compound, case, method, remark, stable charge state (EF at VBM of monoclinic ZrO₂) [e], stable charge with the Fermi level at the CBM of monoclinic ZrO₂ [e]
O vacancy near the monoclinic-ZrO₂(001)/amorphous-SiO₂ interface, "2.6 Å into the monoclinic ZrO2 from interface 2, at a site bonded to 4 Zr", DFT-HSE06, one site in one model; shallow levels aren't counted, 2, 0.00